DFT results

Ru2Al3 (I4/mmm, tetragonal), chlorine trapped by the ruthenium vacancy / DFT (r2SCAN) (remark: not checked against measurements) / log₁₀ cv for 50% Cl trapping at 100 °C (cv in vacancies per host atom) -41.5 / log₁₀ cv for 50% Cl trapping at 400 °C (cv in vacancies per host atom) -23.3 / log₁₀ cv for 50% Cl trapping at 800 °C (cv in vacancies per host atom) -14.8